First-principles data

## Ca3Ge2P4 [P21/c]
r²SCAN results
formation energy from the elements: -0.9 eV per atom

## LaCeNi4As4 [P4/mmm]
r²SCAN results
formation energy from the elements: -0.9 eV per atom

## Ti3Sb2Te [P63/mmc]
r²SCAN results
formation energy from the elements: -0.6 eV per atom

## orthorhombic bismuth metasilicate [Cmc21]
r2SCAN+rVV10 results
formation energy from the elements: -2.0 eV per atom